crystal & functional & d(Nb–H) of the new bond in the first product [Å] & Nb–H Mayer bond order in the first product (new bond) & partial atomic charge (Hirshfeld) on Nb in product 1 [e] & d(Si–N) of the new bond in the second product [Å] & Mayer bond order of the new Si-N bond in the second product & Hirshfeld (stockholder) charge on the second product's Si atom [e] \\
\hline
gas-phase ligand exchange Nb((CH3)3CN)(N(CH3)2)3 + SiH(CH3)3 → NbH((CH3)3CN)(N(CH3)2)2 + Si(CH3)3(N(CH3)2) & ωB97X-D3(BJ) & 1.81 & 0.94 & 0.69 & 1.74 & 1.07 & 0.41 \\